Calculated properties

[HSE06@PBE] CdS (P63mc): theoretical energy band gap = 2.06 eV [experiment: CdS (phase not stated): band gap = 2.42 eV (direct, bulk)]
[DFT-PBEsol] CdF6Mo (R-3), +1.6% biaxial strain in the (0001) plane: net magnetization = 0.25 μ_B/atom
[DFT-HSE06] HfMo2O10Sn (P-1): theoretical energy band gap = 4.49 eV
[DFT-PBEsol] La6Se8Y (Fm-3m): theoretical energy band gap = 0.00 eV
[DFT-PBEsol] CdSeTe2Zn2 (P3m1): theoretical min. direct gap = 0.173 eV
[PET-OMAD-S (machine-learned potential)] Sr6LiMgIn4 (C2/m), -0.5% uniaxial strain along [100]: cell volume per atom = 32.8 Å³ per atom
[LAK] Lu2Pd3Pt3 (Pmmm): theoretical energy band gap = 0.00 eV
[DFT-PBEsol] CoPd2 (C2/m), spins ferromagnetic: wavenumber of the lowest-lying optical phonon at the Brillouin zone centre (negative if imaginary) = 73.97 cm⁻¹
[DFT-HSE06] AlGa4NP4 (R3m), -4.5% biaxial strain in the (0001) plane, other dimensions held: theoretical min. direct gap = 0.791 eV, strain energy = 61.19 meV per atom, ⟨σ∥⟩ (tension positive) = -13.04 GPa
[MEAM (force field)] Co2FeNi (I-4m2), +1.6% biaxial strain in the (001) plane: strain energy = 4.451 meV per atom, ⟨σ∥⟩ (tension positive) = 3.778 GPa
[DFT-PBEsol] Al3N2Sc9 (P-3m1), +1.5% biaxial strain in the (0001) plane: theoretical energy band gap = 0.00 eV
[DFT-r2SCAN] K3Na6SbAs2O12 (I222): me* = 0.54 m₀
[MACE-MPA-0 (machine-learned potential)] BaMgNi5P2 (P4/mmm): E_form = -0.55 eV/atom
[PET-OMat-S (machine-learned potential)] In4PS4Sb3 (Cm) (remark: doubtful: it relaxed to a cell whose proportions differ from the given one's by over 8%): cell volume per atom = 28.2 Å³ per atom
[DFT (LDA)] CaLaPTe (R3m): cell volume per atom = 28.3 Å³ per atom
[WC] ScMn6Al2Ge4 (P-6m2), no spin (remark: doubtful: it includes the strain energy of another functional's geometry): ΔE vs. FM start = 147.9 meV per Mn atom